## TaW₅N₆ in P3m1
r2SCAN meta-GGA results
mass density: 13.70 g/cm3
avg. NN distance r_NN: 1.986 Å
unit-cell parameter a: 2.943 Å
unit cell dimension c: 19.14 Å
average W-site bond length (4 nearest neighbors): 2.057 Å

## cinnabar cadmium telluride in P3₁21
DFT (PBEsol) results
mass density: 6.630 g/cm3
avg. NN distance r_NN: 2.825 Å
unit-cell parameter a: 4.514 Å
unit cell dimension c: 10.22 Å
shortest Cd–X distance (X any atom): 2.825 Å
experiment: CdTe (F-43m): density = 5.86 g/cm³ (300 K)

## ZnAl₂CGe in P3m1, under 8 GPa pressure
DFT (PBE) results
mass density: 4.532 g/cm3
distance from germanium to the closest atom in its first coordination shell: 2.622 Å

## InGa₃Al₂P₆ in P3m1
r2SCAN meta-GGA results
mass density: 3.683 g/cm3
avg. NN distance r_NN: 2.379 Å
unit-cell parameter a: 3.897 Å
unit cell dimension c: 19.32 Å
average P-site bond length (4 nearest neighbors): 2.398 Å